First-principles data

Compound & Space group & Theory & Remark & Energy of mixing from Ba2ZrTiO6 and Sr2ZrTiO6 in the Fm-3m structure [meV/atom] \\
\hline
BaSrZrTiO6 & F-43m & PBEsol+U & doubtful: the cell and its end members may not have kept one structure & 3.748 \\